Calculated properties

| formula | system | method | remark | outward kinetic energy left to the Au once it has escaped (estimated after a recoil of 4.587 eV) [eV] | outward kinetic energy left to the Au once it has escaped (estimated after a recoil of 6.109 eV) [eV] |
|---|---|---|---|---|---|
| pristine Au(111) | recoil ejection of Au from the surface, kick along the outward normal to the Au atom, which has 9 Au-Au bonds to the surface and is outermost, 0.87 nm² cell at 0 K | r2SCAN molecular dynamics | not checked against measurements | 0.18 | 1.77 |